C12H16NiO2Se8 (P-1) by r²SCAN+D3(BJ) => computed band gap 0.34 eV
BaCaCoMnO5 (I4/mmm) by DFT (PBEsol) (remark: doubtful) => volume 11.7 Å³/atom
STaTe3Zr (P3m1), (0001) in-plane biaxial strain of +3% by HSE06+D3(BJ) => density of states within about 0.2 eV of the Fermi level 0.505 states/eV per atom, energy relative to the unstrained cell 18.50 meV/atom, mean in-plane stress, positive in tension 3.783 GPa
CoCu2Sn4 (C2/m) by PET-OMat-S (machine-learned potential) => formation energy -0.04 eV/atom
TaVGe (Imma) by r²SCAN+SOC => formation energy -0.28 eV/atom
Co3Cu2Ni (P4mm), (001) in-plane biaxial strain of +1% by DFT (LDA) => density of states within about 0.2 eV of the Fermi level 1.014 states/eV per atom, spin polarisation near the Fermi level -64.17 %, largest spin moment on one atom 1.535 μB
Rh4LiGaGe2 (P4/mmm) by DFT (PBEsol) => formation energy -0.62 eV/atom
AsBa2O6Sb (Cm) by TASK => reflectance at 589 nm 16.59 %, refractive index at 589 nm 2.312, extinction coefficient at 589 nm 0.343, refractive index at 193 nm 1.970, extinction coefficient at 193 nm 0.431
monoclinic silver carbonate by DFT (r2SCAN) => computed band gap 0.80 eV; vs lab value: band gap 2.5 eV (monoclinic)
Zr2VRh3 (Immm) by PET-OMat-S (machine-learned potential) => shear modulus (Hill average) 40.24 GPa, Young's modulus (Hill average) 111.9 GPa, Poisson's ratio (Hill average) 0.391, longitudinal speed of sound in a polycrystal 5.033 km/s, transverse speed of sound in a polycrystal 2.132 km/s, elastic Debye temperature 279.4 K
SiH4 (silane) (C2/c), at a pressure of 8 GPa by SCAN => median energy of the optical transitions 8.498 eV
Ga4MnNi5 (P4/mmm), at a pressure of 20 GPa by DFT (PBEsol) => density of states within about 0.2 eV of the Fermi level 0.503 states/eV per atom, spin polarisation near the Fermi level -7.44 %, largest spin moment on one atom 3.064 μB
SrPt4Sn (F-43m) by DFT (PBEsol) => lowest optical phonon at the zone centre (negative if imaginary) 20.36 cm⁻¹
HfZrSeS5 (Pm) by DD-r²SCANH => computed smallest direct gap 2.082 eV
Al2Ga2NP3 (P3m1) by hybrid DFT (HSE06) => lattice constant a 3.669 Å, lattice constant c 12.13 Å, density 3.525 g/cm³, mean distance to the nearest neighbour 2.194 Å, shortest distance from P to its first shell of neighbours 2.292 Å, longest distance from P to its first shell of neighbours 2.368 Å
AgSb2F12 (silver(II) hexafluoroantimonate) (P-1), (001) in-plane biaxial strain of -1.6% by HSE06+D3(BJ) (remark: doubtful: the average over energy may be far from the value at the Fermi level itself, and can even change the other way) => density of states within about 0.4 eV of the Fermi level 0.172 states/eV per atom
ZrSe3 (zirconium triselenide) (P21/m), (001) in-plane biaxial strain of +1% by HSE03 => computed smallest direct gap 1.310 eV
AgFeS2 (I-4) by DFT (r2SCAN) => net magnetic moment 0.00 μB/atom
CuLuO3 (Pbcm) by DFT (r2SCAN) => hole mass (harmonic mean over directions) 1.142 m_e, median energy of the optical transitions 2.829 eV
Hg2Be3Se3Te2 (Cm), +2% uniaxial strain along [010] by DFT (r2SCAN) => mean electron effective mass 0.15 m_e
Ag2Mn2O6Zn (R-3) by HSE12s => net magnetic moment 0.55 μB/atom
ordered In0.8Ga0.2Sb (I-4) by hybrid DFT (HSE06) => computed smallest direct gap 0.344 eV; vs lab value: In0.8Ga0.2Sb (alloy, F-43m): band gap 0.23 eV (polycrystal, 300 K, electrical and optical)
SrIrIn2 (Cmcm) by OFR2 => formation energy -0.49 eV/atom
CuAu-ordered In0.5Ga0.5P, (001) in-plane biaxial strain of +1.2% by DFT (PBEsol) (remark: doubtful) => mean electronic relative permittivity 11.59, long-wavelength refractive index (mean over directions) 3.404